Q: What does r²SCAN on HSE06 geometries give for the C_O–B_Si complex in alpha-quartz SiO₂ (P3₂21, trigonal) (charge -1, spin 1, about C1 symmetry, nucleus: O with 1 B at 1.47 Å and 1 Si at 1.58 Å, 2.53 Å from the atom with the most spin)?
A: The quadrupole coupling eQVzz/h of ¹⁷O is -5.60 MHz and the net spin on the atom (in its Voronoi cell) is 0.028 electrons.

Task: estimate the r²SCAN result for substitutional N at the O site in amorphous InGaZnO₄ quenched at 3 K/ps (O site originally coordinated by three In at 2.06, 2.09 and 2.10 Å, Fermi level at the CBM, relative to ½N₂ and ½O₂) (remark: a learned potential made the glass; not checked against measurements, and a related check on crystals missed; a single hole may be bound too weakly; one site in one model).
Answer: formation energy (charge 0) 4.63 eV